- tetragonal TiVAl2 (P4/mmm), neutral vacant vanadium site (Va_V), 36-atom supercell: rMS-RPBEl density of states within about 0.4 eV of the Fermi level 0.721 states/eV per atom